[r2SCAN with spin-orbit coupling] RhAsS [P213]: valence-band-edge spin splitting calculated with r²SCAN = 57 meV, CB-edge spin splitting Δc from r2SCAN = 24 meV, valence-band-edge valley splitting calculated with r²SCAN = 0.000 meV
[r2SCAN with spin-orbit coupling] LuCd2InS4 [P-3m1]: valence-band-edge spin splitting calculated with r²SCAN = 0.000 meV, r2SCAN Rashba coefficient αR at the valence band maximum = 0.00 eV Å, CB-edge spin splitting Δc from r2SCAN = 0.000 meV, r2SCAN Rashba coefficient αR at the CBM = 0.00 eV Å, valence-band-edge valley splitting calculated with r²SCAN = 0.000 meV